DFT (LDA) run on tetragonal RuPt in P4/mmm finished: wavenumber of the lowest-lying optical phonon at the Brillouin zone centre (negative if imaginary) = 166.7 cm-1